Simulation summary

LDA run on BaSrW2O8 (space group I-4), +2.25% biaxial strain in the (001) plane finished: E(ε) − E(0) = 6.369 meV/atom, average of the two in-plane principal stresses (tension taken as positive) = 2.942 GPa
SevenNet-l3i5 (machine-learned potential) run on Ga4PAsSb2 (space group Pm), +2.4% uniaxial strain along [100] finished: E(ε) − E(0) = 2.378 meV/atom, uniaxial tensile stress (negative in compression) = 1.271 GPa
PET-MAD-S 1.6 (machine-learned potential) run on ZrWTe8 (space group P422), -1% biaxial strain in the (110) plane finished: E(ε) − E(0) = 1.211 meV/atom, average of the two in-plane principal stresses (tension taken as positive) = -0.675 GPa
PET-OMAD-S (machine-learned potential) run on MgZnSi2N4 (space group P21), -0.75% biaxial strain in the (001) plane finished: E(ε) − E(0) = 1.220 meV/atom, average of the two in-plane principal stresses (tension taken as positive) = -2.477 GPa
MACE-MPA-0 (machine-learned potential) run on MgZnGeO4 (space group I212121), +1.2% uniaxial strain along [010] finished: E(ε) − E(0) = 0.277 meV/atom, uniaxial tensile stress (negative in compression) = 0.626 GPa
PET-OMat-S (machine-learned potential) run on MgZnSi2O6 (space group Cm), +1% uniaxial strain along [010] finished: E(ε) − E(0) = 1.028 meV/atom, uniaxial tensile stress (negative in compression) = 3.005 GPa
PBE+D3(BJ) run on AlCl3 (space group C2/m), -0.75% biaxial strain in the (001) plane finished: E(ε) − E(0) = 0.768 meV/atom, average of the two in-plane principal stresses (tension taken as positive) = -0.731 GPa
PET-MAD-S 1.6+D3(BJ) (machine-learned potential) run on β-GaSe, -2.25% biaxial strain in the (0001) plane finished: E(ε) − E(0) = 10.04 meV/atom, average of the two in-plane principal stresses (tension taken as positive) = -3.075 GPa
SevenNet-0+D3(BJ) (machine-learned potential) run on ordered AuCl0.5Br0.5 (space group I41md), -3.6% biaxial strain in the (001) plane, other dimensions held finished: E(ε) − E(0) = 10.41 meV/atom, average of the two in-plane principal stresses (tension taken as positive) = -1.722 GPa
Stillinger-Weber (force field) run on ordered ZnS0.5Se0.5 (space group P3m1), +2% biaxial strain in the (0001) plane finished: E(ε) − E(0) = 6.955 meV/atom, average of the two in-plane principal stresses (tension taken as positive) = 2.576 GPa
MACE-MPA-0 (machine-learned potential) run on FePtNi (space group P3m1), -1.5% biaxial strain in the (0001) plane finished: E(ε) − E(0) = 7.299 meV/atom, average of the two in-plane principal stresses (tension taken as positive) = -6.143 GPa
GFN1-xTB (tight binding) run on hexagonal-diamond Ge, -0.75% uniaxial strain along [11-20] finished: E(ε) − E(0) = 0.400 meV/atom, uniaxial tensile stress (negative in compression) = -0.694 GPa